First-principles data

When t-Hf0.5Zr0.5O2 (P42/nmc) with 3.12% N on the anion sites and 1.56% compensating O vacancies (per O site) (clamped to the polar phase's (111) plane at +2% biaxial strain, in its own lowest orientation, one quasi-random Hf16Zr16O61N2 cell) is calculated with r²SCAN+rVV10 (remark: the tetragonal cell is distorted, and is tetragonal only on average), the effective CN of Hf is 6.5, the average length of bonds to Hf is 2.134 angstrom, the effective CN of Zr is 6.4, the average length of bonds to Zr is 2.151 angstrom, the effective CN of O is 3.3 and the average length of bonds to O is 2.143 angstrom.

We ran r²SCAN+rVV10 on polar orthorhombic (Pca21) HfO2 with C on 1.56% of the anion sites and compensating vacancies on 1.56% of the O sites (stress-free, Hf32CO62 cell) and found that its effective CN of Hf is 6.7, its average length of bonds to Hf is 2.132 angstrom, its effective CN of O is 3.4, its average length of bonds to O is 2.130 angstrom, its effective CN of C is 3.9 and its average length of bonds to C is 2.180 angstrom.